| Compound | System | Functional | Remark | ¹⁷⁷Hf isotropic hyperfine parameter a_iso [MHz] | ¹⁷⁷Hf anisotropic hyperfine parameter b (A∥ = a + 2b) [MHz] |
|---|---|---|---|---|---|
| m-HfO2 | P substitutional on O, charge 0, spin 1/2, on the O site with 3 Hf at a mean 2.08 Å, about C1 symmetry, nucleus: Hf with 6 O at 2.06 to 2.28 Å and 1 P at 2.45 Å, 2.45 Å from the atom with the most spin | HSE06 hybrid DFT | this charge is never the stable one; the isotropic part lacks core polarization | 75.6 | 7.35 |